DFT results

Na2 Ni1 O4 Zn1 [P2/m, no. 10] was studied in SOGGA, where its lowest optical-branch frequency at the BZ center (negative for an imaginary mode) equals 138.8 cm⁻¹.
Within HSE, Ag2 Ca3 Zn1 [P4/mmm, no. 123] is found to have a lowest optical-branch frequency at the BZ center (negative for an imaginary mode) of 60.65 cm⁻¹.
Ta5Pt [Cmmm] (on the lattice of V5Pt) was studied in r²SCAN, where its lowest optical-branch frequency at the BZ center (negative for an imaginary mode) equals 125.7 cm⁻¹.
chalcopyrite LiInSe2 was studied in r2SCAN+D4, where its lowest optical-branch frequency at the BZ center (negative for an imaginary mode) equals 64.20 cm⁻¹, its ε∞ (isotropic average) equals 5.358, its direction-averaged n(0) equals 2.315 and its optical birefringence (extraordinary minus ordinary) equals 0.072. When LiInSe2 (Pna21) is measured, the refractive index is 2.4331 (single crystal, at 650 nm, middle principal value, as-grown crystal, n_Y).
Within GGA-PBEsol, TaV2W2Mo [Amm2] is found to have a lowest optical-branch frequency at the BZ center (negative for an imaginary mode) of 123.0 cm⁻¹, an electron-phonon mass enhancement parameter λ of 0.396 and an electronic mean free path at T = 300 K of 8.679 nm.
Within GGA-PBEsol, Al1 Mg2 Nb1 O6 [R3, no. 146] is found to have a lowest optical-branch frequency at the BZ center (negative for an imaginary mode) of 208.0 cm⁻¹.
Within r²SCAN, Cd3 Mg1 S1 Te3 [Cm, no. 8] is found to have a lowest optical-branch frequency at the BZ center (negative for an imaginary mode) of 41.79 cm⁻¹, an ε∞ (isotropic average) of 6.364 and a direction-averaged n(0) of 2.523.
Ag1 In1 Sn2 [P4/mmm, no. 123] was studied in HISS, where its lowest optical-branch frequency at the BZ center (negative for an imaginary mode) equals 26.60 cm⁻¹.
Within DFT-LDA, Br2 Cd1 Cl2 K2 [C2/m, no. 12] (-0.75% biaxial strain in the (001) plane) is found to have a lowest optical-branch frequency at the BZ center (negative for an imaginary mode) of 59.74 cm⁻¹.
Within GGA-PBEsol, AcHgO6I [P312] (-3% biaxial strain in the (0001) plane) is found to have a lowest optical-branch frequency at the BZ center (negative for an imaginary mode) of -49.84 cm⁻¹, an ε∞ (isotropic average) of 4.193, a direction-averaged n(0) of 2.048 and an optical birefringence (extraordinary minus ordinary) of -0.100.
InAl2P3 [I-4m2] (+2% uniaxial strain along [001]) was studied in GGA-PBEsol, where its lowest optical-branch frequency at the BZ center (negative for an imaginary mode) equals 85.43 cm⁻¹, its κl,avg (300 K) equals 28.78 W m-1 K-1, its κph(300 K) perpendicular to the c axis equals 33.34 W m-1 K-1 and its lattice thermal conductivity (κxx + κyy + κzz)/3 at 300 K with one isotope per element equals 28.84 W m-1 K-1.
Sc2SnAs [R-3m] was studied in GGA-PBEsol, where its lowest optical-branch frequency at the BZ center (negative for an imaginary mode) equals 103.9 cm⁻¹.